First-principles data

When O_As–Be_Ga in zinc blende GaAs (charge -1, spin 1/2, about Cs symmetry, nucleus: As with 4 Ga at 2.46 Å, 6.21 Å from the atom with the most spin, mean of 2 alike) is calculated with HSE06 (remark: this charge is never the stable one), the net spin on the atom (in its Voronoi cell) is 0.017 electrons, the net s spin on the atom (in its PAW sphere) is 0.003 electrons and the net p spin on the atom (in its PAW sphere) is 0.007 electrons. When CHCHO* → HCO* + CH* on Ir(100) is calculated with harmonic transition-state theory on rev-vdW-DF2 (remark: this method missed its lab check on barriers), the log10 of the forward rate constant in s⁻¹ (200 °C) is 3.1, the log10 of the forward rate constant in s⁻¹ (300 °C) is 4.8, the log10 of the forward rate constant in s⁻¹ (400 °C) is 6.1 and the log10 of the backward rate constant in s⁻¹ (300 °C, per site at unit coverages) is -1.4. When Si_i–Sb_Si in Si-I (m = 0 μB (q = +1) and 1 μB (q = 0), metastable geometry for q = +1 and 0) is calculated with r2SCAN (remark: such energies were too low in their lab check), the vertical emission energy if radiative (electron capture at charge +1) is 0.11 eV, the vertical photoionization energy (electron release from charge 0) is 0.23 eV, the vertical emission energy if radiative (hole capture at charge 0) is 0.54 eV and the vertical photoionization energy (hole release from charge +1) is 0.66 eV. We ran r2SCAN on an SnS-type monolayer of PbSnS2 (Sn and S above, Pb and S below) (in a form with no polar shift, on its own relaxed lattice) (remark: not checked against measurements) and found that its energy relative to the polar form is 34.00 meV per 4-atom cell. We ran PBEsol on the band of the N-C stretch of CH3 bonded to N (mixed with the N-C stretch of CH2 bonded to C and N; one mode per cell) at the reacting site before the step O-H* + (O)2Hf(NEtMe)2* → (O)3Hf(NEtMe)* + HNEtMe (earlier: Hf(NEtMe)4 binds at O-H and loses NEtMe as HNEtMe, then the grafted group loses NEtMe as HNEtMe to another O-H) on a-SiO2 terminated by OH at an areal density of 4.1 nm⁻² (A_cell = 1.5 nm²) (remark: one small patch, and a learned potential made the glass) and found that its mean length of the stretching bonds is 1.447 Å. When a Ga atom (bonded to 4 O; 2.51 Å from the defect) at an O vacancy (charge +2; the missing O was bonded to 1 In, 1 Ga and 1 Zn; nearest metals In at 2.2 Å, Ga at 2.5 Å, Zn at 2.7 Å, Zn at 2.7 Å and In at 3.5 Å) in amorphous 3:2:1 indium-gallium-zinc oxide is calculated with LAK on r2SCAN geometries (remark: such values missed their lab check; a learned potential made the glass), the quadrupole coupling C_Q of ⁷¹Ga is 27.5 MHz. When a C atom (in C6H16HfN2; bonded to 3 H and N; one of 2 alike) of the adsorbed product of the step O-H* + O-Hf(NEtMe)3* → (O)2Hf(NEtMe)2* + HNEtMe (earlier: Hf(NEtMe)4 binds at O-H and loses NEtMe as HNEtMe) on InGaZnO4 (amorphous, 6.9 surface OH per nm²) (at a coverage of 0.86/nm²) is calculated with r2SCAN ΔSCF on r2SCAN+rVV10 geometries (remark: its lab check passed, but had no case like this; one small patch, and a learned potential made the glass; the surface is metastable, as it has a lower form; the product may have lower forms), the core-level C 1s binding energy (from the vacuum level of the adsorbate-free surface, calibrated to one measured line) is 290.83 eV. We ran RPBE//rev-vdW-DF2 on the dissociation of adsorbed Al(CH3)2Cl into adsorbed Al(CH3)Cl and CH3 on the Al-terminated Ni2Al3(10-11) surface and found that its activation barrier from the adsorbed reactant is 0.26 eV and its energy of the transition state relative to the gas-phase reactant is -0.67 eV. When an In atom (bonded to 5 O; 3.75 Å from the defect) at interstitial H (charge +1; as a hydroxyl; nearest metals In at 2.6 Å, In at 2.7 Å, In at 2.7 Å, In at 2.9 Å and In at 2.9 Å) in glassy In2O3 is calculated with LAK on r2SCAN geometries (remark: such values missed their lab check, which had only other elements; a learned potential made the glass), the quadrupole coupling C_Q of ¹¹⁵In is -235 MHz. We ran HSE06 ΔSCF on an added C atom (bonded to 3 H at 1.09 Å and 1 Si at 1.86 Å; 1.3 Å into the amorphous SiO2 from the Si0.75Ge0.25/SiO2 interface at the channel's lower face) at a Si dangling bond (backed by two Ge and one O) with added CH3 (charge 0; 1.1 Å into the amorphous SiO2 from the Si0.75Ge0.25/SiO2 interface at the channel's lower face) in a stack of HfO2/SiO2 on strained Si0.75Ge0.25(001) lattice-matched in plane to Si (remark: atoms' shifts narrowly missed their lab check; one small model of the interface; the alloy is an ordered stand-in) and found that its core-level C 1s binding energy (from the valence band maximum of Si0.75Ge0.25, calibrated to one measured line) is 283.73 eV. When the protolytic elimination of HCl from GeCl4 + HN(CH3)2 to form GeCl3N(CH3)2 in the gas phase is calculated with ωB97M-V//ωB97X-D3(BJ), the Eckart tunneling factor at the highest transition state (100 °C) is 0.88, the Eckart tunneling factor at the highest transition state (200 °C) is 0.90, the Eckart tunneling factor at the highest transition state (300 °C) is 0.91 and the Eckart tunneling factor at the highest transition state (400 °C) is 0.92. We ran optB86b-vdW on r2SCAN geometries on Mo impurity in V2N [P-31m, no. 162] (rich limits from the elemental reference phases or the onset of spontaneous vacancy formation, neglecting secondary compound phases) (remark: not checked against measurements) and found that its equilibrium activation energy of diffusion as an interstitial, from its most stable site (V-rich) is 6.16 eV and its equilibrium activation energy of diffusion as an interstitial, from its most stable site (N-rich) is 7.80 eV. We ran B3LYP-D4/C-PCM on the earliest transition state on the aqueous HO2⁻ oxidation path of the Ge-Si bond of the SiGe cluster GeH2(SiH3)-SiH3 (4 further explicit waters, etchant at 1 mol/L, multistep oxidation; at this point: Si-O forms) and found that its Ge-Si distance (bond to the leaving group) is 2.385 Å and its magnitude of the imaginary frequency is 60 cm-1. We ran TASK on an O vacancy with 2 N in place of 2 O beside it near the interface of SiO2 on the polar faces of GaN (0.7 Å into the amorphous SiO2 from interface 1, the Ga face, (0001), of GaN against SiO2) (remark: one site in one model; the defect moves or rebonds away from this site; includes a wider rearrangement of the stack; the same calculation in HSE06 missed its lab check) and found that its transition level above valence band of GaN (+1/0) is 0.59 eV and its transition level above valence band of GaN (0/-1) is 2.82 eV. We ran PBEsol on r2SCAN geometries on substitutional Re on the W site in amorphous W39Si23N38 (arithmetic mean over sites) (remark: not checked against measurements; a learned potential made the glass) and found that its substitution energy (against bulk Re and bulk W) is 0.40 eV. When the reaction HCl(g) → HCl(surface, split or whole) on diamond(100)-(2×1) with one H per dimer atom, HCl coverage 3.0 nm⁻² (A = 1.01 nm² per surface cell) is calculated with RPBE//r2SCAN+rVV10 (remark: r2SCAN+rVV10 missed its lab check on metals; a rebuilt layer, which a real surface needn't reach), the mean reaction energy (from zero up to this coverage) is 0.59 eV and the mean reaction energy (from 2.0 per nm² up to this coverage) is 0.01 eV. When V_O–Ba_Hf in m-HfO2 (charge +1, spin 1/2, on the O site with 3 Hf at a mean 2.08 Å, about C1 symmetry, nucleus: Hf with 7 O at 2.05 to 2.26 Å, 2.25 Å from the atom with the most spin) is calculated with DD-PBE0 on HSE06 geometries (remark: this charge is never the stable one; the isotropic part lacks core polarization), the isotropic ¹⁷⁷Hf hyperfine coupling a is -11.2 MHz and the axial ¹⁷⁷Hf hyperfine coupling b (A∥ = a + 2b) is 0.32 MHz. We ran HSE06 on the point defect Co_Zr in monoclinic ZrO2 (charge -1, spin 2, about C1 symmetry, nucleus: Co with 5 O at 1.89 to 2.30 Å, part of the defect and with the most spin) (remark: not checked against measurements) and found that its quadrupole coupling eQVzz/h of ⁵⁹Co is 186 MHz and its field-gradient asymmetry η is 0.43. When vanadium incorporated on the cadmium sublattice in cubic CdS [F-43m, no. 216] (under the most favourable growth conditions for the dopant, Δμ_V = -1.59 eV and Δμ_Cd = -0.55 eV relative to the elemental phases) is calculated with r2SCAN with HSE06 band edges (remark: not checked against measurements), the formation energy with Fermi level at valence band top (charge +2) is -0.90 eV, the formation energy with Fermi level at valence band top (charge +1) is -0.71 eV, the formation energy with Fermi level at valence band top (charge 0) is 1.22 eV and the formation energy with Fermi level in mid gap is 0.35 eV. When Sn-doped InP (F-43m, 3.1×10²⁰ cm⁻³, 1.56% of P sites substituted) (neutral dopants in a periodic supercell, lattice constants fixed at the undoped r2SCAN+rVV10 values, without SOC) is calculated with LAK on r2SCAN geometries (remark: not checked against measurements; its carriers are neither clearly free nor bound; the valence band edge is ill-defined), the theoretical mean energy of the minority-spin Sn p level in the gap (above the valence band edge) is 0.22 eV, the theoretical bottom of the minority-spin Sn p level in the gap (above the valence band edge) is 0.05 eV, the theoretical top of the minority-spin Sn p level in the gap (above the valence band edge) is 0.36 eV, the filling of the minority-spin Sn p level in the gap is 71 % and the share on Sn of the minority-spin Sn p level in the gap is 27 %. When the gas-phase ligand exchange SiH2I2 + Al(N(CH3)2)3 → SiH2IN(CH3)2 + Al(N(CH3)2)2I is calculated with ωB97M-V//ωB97X-D3(BJ) (remark: not checked against measurements), the reaction enthalpy at 298 K is -65.3 kJ/mol, the Gibbs energy of reaction at 100 °C and 1 bar is -71.9 kJ/mol, the Gibbs energy of reaction at 200 °C and 1 bar is -73.3 kJ/mol, the Gibbs energy of reaction at 300 °C and 1 bar is -74.7 kJ/mol and the Gibbs energy of reaction at 400 °C and 1 bar is -76.0 kJ/mol. We ran LAK ΔSCF on r2SCAN geometries on a hydroxyl's O at interstitial H (charge -1; with two electrons trapped on metals) in In-Zn-O in the amorphous phase (In:Zn at. ratio 1:2) (remark: a learned potential made the glass; without the cell's charged background, about 0.2 eV higher per unit of positive charge; most sites may ionize in a larger cell; most sites include a lasting rearrangement of the glass; most sites are probably less stable than at charge +1) and found that its core-level O 1s binding-energy shift (relative to its element's mean in the defect-free film, mean over 29 sites) is 1.43 eV, its core-level O 1s binding-energy shift (relative to its element's mean in the defect-free film, lowest of 29 sites) is 0.68 eV, its core-level O 1s binding-energy shift (relative to its element's mean in the defect-free film, highest of 29 sites) is 2.20 eV, its core-level O 1s binding-energy shift (relative to its element's mean in the defect-free film, mean over the 5 sites where it's bonded to 2 In and 1 Zn) is 1.26 eV, its core-level O 1s binding-energy shift (relative to its element's mean in the defect-free film, mean over the 4 sites where it's bonded to 1 In and 1 Zn) is 1.21 eV and its core-level O 1s binding-energy shift (relative to its element's mean in the defect-free film, mean over the 8 sites where it's bonded to 1 In and 2 Zn) is 1.54 eV. When the reaction HI(g) → I(surface) + 1/2 H2(g) on I-covered TiN(100) at a coverage of 8.4 I atoms/nm², starting from the clean surface (A = 0.71 nm² per surface cell) is calculated with RPBE//r2SCAN+rVV10 (remark: not checked against measurements), the mean reaction energy (from zero up to this coverage) is -0.54 eV. When a metal-ferroelectric-metal stack of (001)-oriented P4mm PbZr0.5Ti0.5O3 and Rh(001) electrodes at zero bias (16 cation planes thick, ending in (Zr,Ti)O2 below and PbO above, ordered alloy, fcc Rh strained to fit the film, single domain, polarized toward the top interface) is calculated with LDA on r2SCAN+rVV10 geometries (remark: the same calculation in HSE06 missed its lab check; the electrode is strained by up to 6.0%), the electron barrier (interface that the polarization points away from) is 1.20 eV, the electron barrier (interface that the polarization points toward) is 0.98 eV, the hole barrier (interface that the polarization points away from) is 1.15 eV and the hole barrier (interface that the polarization points toward) is 1.36 eV. We ran optB88-vdW//rev-vdW-DF2 on the reaction PF2* → PF* + F* on Co/Si-terminated CoSi2(110) (remark: the same calculation in rev-vdW-DF2 missed its lab check) and found that its activation barrier from the adsorbed reactant is 0.59 eV. We ran RPBE on N/Ta(100) (single adatom) (remark: the same calculation in r2SCAN+rVV10 missed its lab check on barriers) and found that its hopping diffusion barrier in the easiest direction is 1.319 eV. We ran HSE06 on N on O's site next to N on O's site in theta-Al2O3 [C2/m] (charge +1, spin 1/2, on the O site with 3 Al at a mean 1.79 Å and the O site with 3 Al at a mean 1.79 Å, about C2h symmetry) (remark: this charge is never the stable one) and found that its net spin on all the Al atoms is 0.12 electrons, its net spin on all the N atoms is 0.79 electrons and its net spin on all the O atoms is 0.09 electrons. We ran DLPNO-CCSD(T)/CBS//B3LYP-D4 plus ωB97M-V/SMD solvation on the wet-etch step in which aqueous OH⁻ breaks the Si-H bond of SiGe (modeled as the cluster SiH(GeH3)F-H) (plus 3 explicit H2O, etchant conc. 1 M, proceeding associatively) (remark: this method missed its lab check; rough, as its top isn't a saddle) and found that its Gibbs energy barrier at 25 °C (largest rise from the reactants or any minimum reached first) is 48.1 kJ/mol and its log10 of the Eyring rate per bond in s⁻¹ (25 °C, 1 mol/L of etchant) is 4.4. When the protolytic elimination of CH4 from Ta(CH3)2Cl2I + HI to form Ta(CH3)Cl2I2 in the gas phase is calculated with CCSD(T)//ωB97X-D3(BJ) (remark: the same calculation in ωB97M-V missed its lab check on transition metals' reaction enthalpies), the reaction enthalpy at 298 K is -129.1 kJ/mol. When Ta at the coincidence interface of Rh(111) with Si-terminated 3C-SiC(111) (one solute atom per 0.75 nm², matched at 4:3 surface cells, rotated by 30°, SiC strained by 0.7% and 0.7%) is calculated with RPBE (remark: the same calculation in r2SCAN missed its lab check; an idealized interface, with no sites tried inside the SiC; the conductor would break within itself first; includes a transfer of charge that parted faces wouldn't have), the Rice-Wang change in the work of separation per solute atom (negative if embrittling) (solute on the SiC fracture surface) is 3.50 eV. When a Ga atom (bonded to 3 O at 1.81 to 1.84 Å and 1 N at 1.91 Å; bonded to the added N; 4.9 Å into the amorphous InGaZn4O7 from the interface) at N on O's site with added H (charge 0; 6.8 Å into the amorphous InGaZn4O7 from the interface) in a stack of bilayer of a-HfO2 on top of a-InGaZn4O7 is calculated with HSE06 ΔSCF (remark: atoms' shifts narrowly missed their lab check; one small model of the interface), the core-level Ga 2p binding-energy shift (relative to the same atom without the defect) is -0.12 eV. We ran HSE06 on r2SCAN+rVV10 geometries on R3m γ-InSe with 3.12% P_Se (P concentration 5.3×10²⁰ cm⁻³) (bulk vdW solid, neutral dopant array, 3-fold In-coordinated site in the lower half of the layer (z), undoped-host lattice parameters from r2SCAN+rVV10, site point group 3m, SOC off) (remark: this method missed its lab check; another form is close in energy, and other methods may prefer it) and found that its theoretical change in the band gap (undoped host with as many holes in jellium) is -0.032 eV, its rise of the absorption edge (undoped host with as many holes in jellium) is 0.604 eV, its optical effective mass (undoped host with as many holes in jellium) is 0.517 m_e and its unscreened plasma energy (undoped host with as many holes in jellium) is 1.19 eV.